DFT results

Q: What does r²SCAN+rVV10 give for NaInTe2 [I4/mcm]?
A: The net magnetization is 0.00 μ_B/atom.

Task: estimate the r²SCAN result for Th2CO2 [P-3m1].
Answer: bulk modulus B0 174 GPa

Task: estimate the r²SCAN+rVV10 result for YAuO2 [R-3m].
Answer: volume per atom 16.3 Å3/atom

Task: estimate the r²SCAN result for Ag2AlBS4 [I-4].
Answer: ΔEf -0.61 eV atom⁻¹